Simulation summary

Task: estimate the anisotropic Eliashberg theory in PBEsol result for InS2Ta in No. 187.
Answer: superconducting temperature by anisotropic Eliashberg theory 0.8 K

Task: estimate the anisotropic Eliashberg theory in PBEsol result for Bi2Cd2Rb in No. 139.
Answer: superconducting temperature by anisotropic Eliashberg theory 1.4 K

Task: estimate the anisotropic Eliashberg theory in PBEsol result for Ba2ThP2 in R-3m.
Answer: superconducting temperature by anisotropic Eliashberg theory 0.0 K

Q: What does anisotropic Eliashberg theory in PBEsol give for As4CaRh6 in No. 187?
A: The superconducting temperature by anisotropic Eliashberg theory is 0.7 K.

Q: What does anisotropic Eliashberg theory in PBEsol give for CdH6LuRu in No. 216?
A: The superconducting temperature by anisotropic Eliashberg theory is 84.0 K.

Experiment gives NbO (Pm-3m) a superconducting temperature of 1.25 K (NaCl structure).
Task: estimate the anisotropic Eliashberg theory in PBEsol result for NbO in No. 221.
Answer: superconducting temperature by anisotropic Eliashberg theory 1.9 K

Task: estimate the anisotropic Eliashberg theory in PBEsol result for ZrCl in P-3m1.
Answer: superconducting temperature by anisotropic Eliashberg theory 10.0 K

Task: estimate the anisotropic Eliashberg theory in PBEsol result for Ba2N in R-3m.
Answer: superconducting temperature by anisotropic Eliashberg theory 1.9 K

Q: What does anisotropic Eliashberg theory in PBEsol give for Ca2CuGe4Ru3 in No. 115?
A: The superconducting temperature by anisotropic Eliashberg theory is 0.2 K.

Q: What does anisotropic Eliashberg theory in PBEsol give for Ho5Tl3 in No. 12?
A: The superconducting temperature by anisotropic Eliashberg theory is 2.4 K.

Task: estimate the anisotropic Eliashberg theory in PBEsol result for GePtTi6 in No. 200.
Answer: superconducting temperature by anisotropic Eliashberg theory 3.1 K

Task: estimate the anisotropic Eliashberg theory in PBEsol result for Pb3TaS2 in P-6m2.
Answer: superconducting temperature by anisotropic Eliashberg theory 6.6 K

Q: What does anisotropic Eliashberg theory in PBEsol give for N2PaSr2 in No. 164?
A: The superconducting temperature by anisotropic Eliashberg theory is 0.4 K.